Within PBE+D3, the (010) Al2B2N3P surface (space group Cm, #8) (6.7-Å-thick slab) is found to have a valence band maximum below the vacuum level of 4.92 eV.